Simulation summary

Within DFT (r2SCAN), an O atom (bonded to 3 In; 2.66 Å from the defect) at an O vacancy (charge 0; the missing O was bonded to 4 In; nearest metals In at 1.9 Å, In at 2.0 Å, In at 2.6 Å, In at 2.6 Å and In at 3.6 Å) in amorphous In-Ga-Zn oxide (In:Ga:Zn = 3:1:1) (remark: such values missed their lab check; a learned potential made the glass) is found to have a ¹⁷O C_Q of 5.54 MHz and an EFG asymmetry parameter η of 0.44.

Within CCSD(T)//ωB97X-D3(BJ), the electron-impact fragmentation of SbI3 gas into the cation SbI2⁺ and the atomic anion I⁻ (remark: not checked against measurements) is found to have a 0 K thermochemical threshold energy of 6.78 eV.

The reaction O-H* + MoO2Cl2 → O-MoO2Cl* + HCl at a full inhibitor layer of acetic acid (bound by AcOH + OH* → C2H3O2* + H2O; 3.4 per nm²) on amorphous SiO2 with 4.1 OH per nm² (1.45 nm² cell, gas at 10 Pa) was studied in transition-state theory on rev-vdW-DF2//r2SCAN+rVV10 (remark: not checked against measurements; one patch of a glass that a learned potential made; the slab has a lower form; with estimated vibrations), where its log10(r_net / s⁻¹) per site at 250 °C, competing reactions neglected equals -8.2, its log10(r_net / s⁻¹) per site at 400 °C, competing reactions neglected equals -6.5 and its log10(r_net / s⁻¹) per site at 550 °C, competing reactions neglected equals -5.4.

Within HISS, interstitial Mn in zinc-blende SiGe in F-43m (an ordered alloy, net spin 5 μB at charge +2 and 4 μB at charge +1) (remark: such values missed their lab check) is found to have a vertical luminescence energy for conduction-band electron capture, initial defect charge +2 of 0.69 eV, an E_abs for electron photoemission to the conduction band from q = +1 (vertical) of 0.90 eV, a vertical emission energy for radiative hole capture at charge state +1 of 0.45 eV and a vertical valence-band-to-defect transition energy, initial charge +2 of 0.66 eV.

the SiHN(CH3)2_ads → SiN(CH3)2_ads + H_ads step on the Ru/Si-terminated surface of CsCl-type RuSi(110) was studied in harmonic transition-state theory on rev-vdW-DF2 (remark: this method missed its lab check on barriers), where its log10 k_f(200 °C) in s⁻¹ equals 11.3, its log10 k_f(300 °C) in s⁻¹ equals 12.0, its log10 k_f(400 °C) in s⁻¹ equals 12.4 and its log10 of the reverse rate coefficient in s⁻¹ per surface site at 300 °C, for unit coverages of the reacting species equals 10.4.

The etch step *ReF5 + *F → ReF6(g) (the Re is an adatom, and takes F from the terrace) on Re(0001) with 3.8 F/nm² on the terrace (1.05 nm² cell) was studied in RPBE//r2SCAN+rVV10 (remark: not checked against measurements; a higher saddle may lie on the way), where its reaction barrier equals 1.09 eV.

The etch step *Hf + *OH + HF(g) + HF(g) → *Hf-F + HF(g) + H2O(g) (HF turning OH into H2O, with a second HF as the proton's relay) on aminated m-HfO2(001) (3.8 bridging NH2/nm², 3.8 bridging OH/nm²) (1.06 nm² cell) was studied in r2SCAN+rVV10 (remark: not checked against measurements; no saddle was found; the surface is metastable, as it has a lower form), where its E_TS − E_IS equals 0.00 eV.

A Si dangling bond (backed by three Si, a model of the Pb1 centre) near the interface of Si4O5N2 on Si(001) (1.0 Å into the Si from interface 2, total charge +1, reaction: Si-H + H in a bond of the channel → bare Si + H2) was studied in DFT (r2SCAN) (remark: one path at one site in one model; the H2 is bound to the site; the same calculation in HSE06 missed its lab check), where its energy of the transition state with respect to a lone neutral dangling bond, a free H2 molecule and a hole at the Si VBM equals 0.71 eV and its E_FS relative to isolated DB⁰ + H2(g) + h⁺ at the Si VBM equals 0.29 eV.

Within DFT (r2SCAN), the Zn_Ga-V_O complex in monoclinic InGaZnO4 in P2/m, no. 10 (Ga and Zn ordered in rows, charge +1, on the O site with 2 Ga at 1.88 to 2.15 Å and 2 Zn at 1.97 Å, atom: O with 1 Zn at 1.94 Å and 3 In at 2.19 to 2.22 Å, 1.9 Å from the defect) is found to have an O Bader charge q (ground state) of -1.28 e and a change in O Bader charge relative to the perfect crystal of 0.02 e.

Within r2SCAN+rVV10//rev-vdW-DF2, *Al(C2H5)3 decomposition to *Al(C2H5)2 + *C2H5 over the Al-terminated (001) facet of θ-phase CuAl2 with acetylacetonate (acac) preadsorbed at 1.1 nm⁻² (1.83 nm² cell, acac: acetylacetonate) (remark: the same calculation in rev-vdW-DF2 missed its lab check on clean surfaces' barriers) is found to have an E_TS − E(gas-phase reactant) of -1.22 eV.

the aqueous cleavage of the Si-N bond of Si(NH2)3-NHSiH3 (a cluster model of silicon nitride) by acetic acid (3 further explicit waters, etchant at 1 mol/L, associative path) was studied in ωB97M-V/SMD//B3LYP-D4 (remark: this method missed its lab check; in ωB97M-V/SMD it lies below a neighboring minimum, so is no barrier from that side), where its ΔG‡ of TS4 (H transfer) measured from the separated reactants at 25 °C equals 27.1 kJ mol⁻¹ and its Gibbs energy change from the isolated reactants to the fifth transition state (H transfer) at 25 °C equals 28.5 kJ mol⁻¹.

The ligand transfer F* + Si(CH3)3(NMe2) → NMe2* + SiF(CH3)3, which hands NMe2 to a top Zn atom (originally bonded to 4 F and 1 O) on fluorinated wz-ZnO(10-10), 11.9 F nm⁻² (1.34 nm² cell) was studied in r2SCAN+rVV10 (remark: this method missed its lab check on barriers; a higher saddle may lie on the way; a spin crossing wasn't calculated; the barrier may be largely the molecule's release from another site; the path was followed in a higher electronic state; the surface is metastable, as it has a lower form), where its barrier height measured from the adsorbed state equals 1.47 eV and its transition-state energy relative to the separated reactants equals -0.15 eV.

gas-phase HfF4(NH3) fragmentation yielding HfF4 and NH3 was studied in CCSD(T)//ωB97X-D3(BJ) (remark: not checked against measurements), where its ΔE_diss(0 K) equals 1.03 eV.

the gas-phase dissociative ionization e⁻ + InCl2(dmae) → InCl2⁺ + dmae + 2 e⁻ (dmae: 2-dimethylaminoethoxo) was studied in B2GP-PLYP-D3(BJ)//ωB97X-D3(BJ) (remark: not checked against measurements), where its 0 K thermochemical threshold energy equals 12.31 eV.

Within rev-vdW-DF2, an AbC-AbC-stacked parallel SnSe2 bilayer (sites lettered from the bottom, anions in capitals) (remark: not checked against measurements; sensitive to the choice of valence shells) is found to have a van der Waals gap (distance between facing atomic planes) of 2.887 Å.

P on In's site in wurtzite InN in P63mc (charge +2, no free-carrier scattering, averaged over directions) was studied in r2SCAN + T-matrix and Boltzmann transport (remark: this method missed its lab check on dopants that give free carriers; the defect's scattering is probably a little low), where its number density of defects degrading the 300 K lattice thermal conductivity by 10% equals 4.4e+18 cm⁻³ and its number density of defects degrading the 300 K lattice thermal conductivity by 50% equals 8.2e+19 cm⁻³.

An O atom (neighbours In at 2.12 Å (which has 6 O), In at 2.14 Å (3 O), Zn at 2.15 Å (4 O), In at 2.20 Å (5 O); 2.47 Å from the defect) at an O vacancy holding one H (charge 0; as H on metal; the missing O was bonded to 3 In; nearest metals In at 2.0 Å, In at 2.0 Å, In at 2.7 Å, In at 3.4 Å and In at 3.5 Å) in amorphous In-Zn oxide (In:Zn = 2:1) was studied in DFT (r2SCAN) (remark: not checked against measurements; a learned potential made the glass; it may ionize in a larger cell; this form is never the stable one in HSE06), where its isotropic ¹⁷O hyperfine constant a_iso equals -27.4 MHz, its ¹⁷O HFC tensor principal value of least magnitude equals -20.2 MHz, its intermediate-magnitude principal component of the oxygen-17 hyperfine interaction equals -20.3 MHz and its largest-magnitude principal value of the ¹⁷O hyperfine tensor equals -41.5 MHz.

Within ωB97M-V//ωB97X-D3(BJ), the reaction SnF4(CO)(g) → SnF3(CO)(g) + F(g) (remark: not checked against measurements) is found to have a ΔE_diss(0 K) of 4.64 eV.

Al(CH3)2BrCl* dissociation to Al(CH3)2Cl* + Br* on the (110) face of the γ phase of TiAl, Al-terminated was studied in harmonic transition-state theory on r2SCAN+rVV10//rev-vdW-DF2 (remark: the same calculation in rev-vdW-DF2 missed its lab check on barriers; the slab's lower magnetic state isn't used), where its log10 k_f(200 °C) in s⁻¹ equals 6.9, its log10 k_f(300 °C) in s⁻¹ equals 7.9, its log10 k_f(400 °C) in s⁻¹ equals 8.6 and its log10 of the reverse rate coefficient in s⁻¹ per surface site at 300 °C, for unit coverages of the reacting species equals 6.6.

Within DFT-PBEsol, rs-AlN with 41.7 cation% Lu (stress-free, one quasi-random Al28Lu20N48 cell) (remark: not checked against measurements) is found to have a unit-cell edge length a of 4.394 Å.

polar orthorhombic (Pca21) Hf0.5Zr0.5O2 with Gd on 6.25% of the cation sites and compensating vacancies on 1.56% of the O sites ((001) film at -3% biaxial strain, one quasi-random Hf15Zr15Gd2O63 cell, uniform polarization reversal with oxygen crossing the cation planes, through Pbcm) was studied in DFT (LDA) (remark: not checked against measurements), where its activation barrier for ferroelectric switching equals 108.8 meV per formula unit, its reaction energy of polarization switching, E_final − E_initial, without dopant rearrangement equals 2.0 meV per formula unit and its ferroelectric polarization P_s along c, half of the total reversal 2P_s equals 66.5 μC cm⁻².

a 5-layer stack of WSe2 in AbA BcB CbC AcA CaC stacking (sites lettered from the bottom, anions in capitals) was studied in HSE06 on r2SCAN+rVV10 geometries (remark: not checked against measurements), where its site-averaged electrostatic potential difference φ_2 − φ_1 (layers indexed bottom to top) equals -36.4 mV, its site-averaged electrostatic potential difference φ_3 − φ_2 (layers indexed bottom to top) equals 0.1 mV, its site-averaged electrostatic potential difference φ_4 − φ_3 (layers indexed bottom to top) equals 44.4 mV and its site-averaged electrostatic potential difference φ_5 − φ_4 (layers indexed bottom to top) equals -7.2 mV.

Within ωB97M-V/SMD//B3LYP-D4, the aqueous cleavage of the Si-O bond of Si(OH)2F-OSiH3 (a cluster model of SiO2) by water (helped by acetic acid) (3 further explicit waters, etchant at 1 mol/L, associative path) (remark: this method missed its lab check) is found to have a ΔG‡ component at 25 °C from the electronic energy in vacuum of -19.7 kJ mol⁻¹, a ΔΔG‡_solv (continuum model, 25 °C) of 3.9 kJ mol⁻¹, a ZPE correction to the activation free energy at 25 °C of 10.6 kJ mol⁻¹, a thermal enthalpy part of the Gibbs energy barrier at 25 °C of -3.3 kJ mol⁻¹ and a −TΔ‡S (25 °C) of 61.3 kJ mol⁻¹.

a free pair of neutral selenium and osmium atoms (lowest electronic state found, the interaction energy over the bare nuclei's repulsion) was studied in scalar-relativistic r2SCAN (remark: not checked against measurements; lacks spin-orbit coupling, which matters here), where its screening function χ at an internuclear separation of 1.1 Å equals 0.00373, its screening function χ at an internuclear separation of 1.2 Å equals 0.00251, its screening function χ at an internuclear separation of 1.3 Å equals 0.00165, its screening function χ at an internuclear separation of 1.4 Å equals 0.00105, its screening function χ at an internuclear separation of 1.5 Å equals 0.000622 and its screening function χ at an internuclear separation of 1.6 Å equals 0.000327.